Computed values

SnSiGe2 [Fmm2] by PBEsol+SOC => density of electronic states g(E) within roughly 0.2 eV on either side of the Fermi level 0.058 states/eV per atom
InRh$_2$Ti [P4/mmm, No. 123] by LDA (VWN)+SOC => density of electronic states g(E) within roughly 0.2 eV on either side of the Fermi level 0.769 states/eV per atom, ⟨v$_F$⟩ 2.697 10⁵ m/s
AlLa$_2$Pt$_2$ [Immm, No. 71] by MS-B86bl => density of electronic states g(E) within roughly 0.2 eV on either side of the Fermi level 0.745 states/eV per atom
Cu$_2$LaSb$_2$Sr [P-3m1, No. 164] by r2SCAN => density of electronic states g(E) within roughly 0.2 eV on either side of the Fermi level 0.342 states/eV per atom, ħω_p (directional average) 2.412 eV, in-plane Drude plasma frequency 2.875 eV, intraband plasma energy for polarisation parallel to the c axis 0.963 eV, ρ × λ (directional average) 33.31 10⁻¹⁶ Ω m², basal-plane resistivity scaling figure of merit (ρ$_{0λ}$) 23.88 10⁻¹⁶ Ω m²